Computed values

Crystal & Case & Method & Remark & Result \\
\hline
Al-doped tetragonal (P42/nmc) ZrO$_2$ with Al on 12.5% of cation sites and compensating vacancies on 3.12% of O sites & coherent with the (001) plane of the polar phase at 0% biaxial strain, in its own most stable orientation, one SQS supercell (Zr$_{28}$Al$_4$O$_{62}$) & r2SCAN+rVV10 & the tetragonal cell is distorted, and is tetragonal only on average & mean Bader charge on Al atoms 2.58 e; mean Bader charge on Zr atoms 2.69 e; mean Bader charge on O atoms -1.38 e \\
ZB Al$_{0.75}$Sc$_{0.25}$N containing 4.17% zinc and 4.17% hafnium (cation basis) & relaxed lattice parameters and positions (zero stress), one Al$_{32}$Sc$_{12}$Hf$_2$Zn$_2$N$_{48}$ SQS, no configurational averaging & r2SCAN+rVV10 & - & mean Bader charge on Al atoms 2.48 e; mean Bader charge on Sc atoms 1.86 e; mean Bader charge on Zn atoms 1.05 e; mean Bader charge on Hf atoms 2.30 e; mean Bader charge on N atoms -2.26 e \\
AlN:Mg,Ti (16.7 and 16.7 cat%, respectively), layered hexagonal structure with the layers fixed flat & -2% biaxial strain relative to the wurtzite phase's (0001) plane, one Al$_{32}$Mg$_8$Ti$_8$N$_{48}$ SQS cell & r2SCAN+rVV10 & - & mean Bader charge on Al atoms 2.52 e; mean Bader charge on Mg atoms 1.69 e; mean Bader charge on Ti atoms 2.03 e; mean Bader charge on N atoms -2.30 e \\
planar-constrained layered hexagonal phase of Al$_{0.67}$Sc$_{0.33}$N with 8.33% of the cations replaced by Ti and 8.33% of the anions by C & relaxed lattice parameters and positions (zero stress), one Al$_{28}$Sc$_{16}$Ti$_4$C$_4$N$_{44}$ SQS, no configurational averaging & r2SCAN+rVV10 & - & mean Bader charge on Al atoms 2.50 e; mean Bader charge on Sc atoms 1.86 e; mean Bader charge on Ti atoms 1.95 e; mean Bader charge on N atoms -2.24 e; mean Bader charge on C atoms -2.27 e \\
ZB AlN containing 12.5% gallium and 12.5% yttrium (cation basis) & relaxed lattice parameters and positions (zero stress), one Al$_{36}$Ga$_6$Y$_6$N$_{48}$ SQS, no configurational averaging & r2SCAN+rVV10 & - & mean Bader charge on Al atoms 2.48 e; mean Bader charge on Y atoms 1.96 e; mean Bader charge on Ga atoms 1.60 e; mean Bader charge on N atoms -2.31 e \\
rocksalt AlN co-doped with 4.17% Zn on the cation sublattice and 4.17% O on the anion sublattice & relaxed lattice parameters and positions (zero stress), one Al$_{46}$Zn$_2$N$_{46}$O$_2$ SQS, no configurational averaging & r2SCAN+rVV10 & - & mean Bader charge on Al atoms 2.55 e; mean Bader charge on Zn atoms 1.22 e; mean Bader charge on N atoms -2.52 e; mean Bader charge on O atoms -1.76 e \\
layered hexagonal (held flat) AlN with Mg on 16.7% of the cation sites and Zr on 16.7% of the cation sites & clamped to the wurtzite phase's (0001) plane at -1% biaxial strain, one quasi-random Al32Mg8Zr8N48 cell & r2SCAN+rVV10 & - & mean Bader charge on Al atoms 2.52 e; mean Bader charge on Mg atoms 1.70 e; mean Bader charge on Zr atoms 2.28 e; mean Bader charge on N atoms -2.34 e \\
ZB Al$_{0.67}$Sc$_{0.33}$N:Si,C (4.17% of cations replaced by Si, 4.17% of anions by C) & relaxed lattice parameters and positions (zero stress), one Al$_{30}$Sc$_{16}$Si$_2$C$_2$N$_{46}$ SQS, no configurational averaging & r2SCAN+rVV10 & - & mean Bader charge on Al atoms 2.48 e; mean Bader charge on Sc atoms 1.87 e; mean Bader charge on Si atoms 3.04 e; mean Bader charge on N atoms -2.27 e; mean Bader charge on C atoms -2.98 e \\
antipolar orthorhombic (Pbca) HfO2 with Al on 12.5% of the cation sites and W on 6.25% of the cation sites & stress-free, one quasi-random Hf26Al4W2O64 cell & r2SCAN+rVV10 & - & mean Bader charge on Al atoms 2.60 e; mean Bader charge on Hf atoms 2.73 e; mean Bader charge on W atoms 3.13 e; mean Bader charge on O atoms -1.37 e \\
planar-constrained hexagonal h-Al$_{0.75}$Sc$_{0.25}$N doped with Zr on 6.25% of cation sites and charge-balanced by 2.08% cation vacancies & +1% biaxial strain relative to the wurtzite phase's (0001) plane, one Al$_{32}$Sc$_{12}$Zr$_3$N$_{48}$ SQS cell & r2SCAN+rVV10 & - & mean Bader charge on Al atoms 2.52 e; mean Bader charge on Sc atoms 1.87 e; mean Bader charge on Zr atoms 2.30 e; mean Bader charge on N atoms -2.29 e \\
AlN:Be,Zr (4.17 and 4.17 cat%, respectively), layered hexagonal structure with the layers fixed flat & relaxed lattice parameters and positions (zero stress), one Al$_{44}$Be$_2$Zr$_2$N$_{48}$ SQS, no configurational averaging & r2SCAN+rVV10 & - & mean Bader charge on Al atoms 2.53 e; mean Bader charge on Be atoms 1.75 e; mean Bader charge on Zr atoms 2.32 e; mean Bader charge on N atoms -2.48 e \\